Simulation summary

RbKCu6S4 [Cm] was studied in DFT-PBEsol, where its enthalpy of mixing ΔH_mix from the C2/m end members KCu3S2 and RbCu3S2 equals 1.615 meV per atom.